| formula | space group | method | E_form [eV per atom] |
|---|---|---|---|
| MnHfO₃ | R-3 | r2SCAN+U | -3.10 |
| Sc₂SiTe | R-3m | r2SCAN+rVV10 | -1.09 |
| Cu2ZnSiTe4 | Pna21 | HSE | -0.32 |
| Ti₂OTe₂ | I4/mmm | r²SCAN | -1.67 |
| Ce3(PO4)4 | P-1 | r2SCAN+U | -3.00 |
| Sr2La2SiTe2Se | R-3m | r2SCAN+rVV10 | -1.77 |
| Rh₃RuO₆ | R3 | r²SCAN | -0.89 |
| CsGaS2-mC16 | C2/c | HSE | -1.19 |
| TiGe23N32 | C2/m | r2SCANh | -0.12 |
| RbLiNd₂Mo₄O₁₆ | C2/c | r²SCAN | -2.61 |
| Sr3SiO | P63cm | HSE | -1.30 |
| Sc9Hf4Al7C16 | R3m | r²SCAN | -0.68 |
| Fe₆Ga₂B | P-62m | r²SCAN | -0.14 |
| MnTi₂O₆ | P2₁/c | r²SCAN | -2.86 |
| Ba₂ZnO₃ | C2/c | r²SCAN | -2.46 |
| SbP₂ | P2/m | r2SCAN+rVV10 | 0.08 |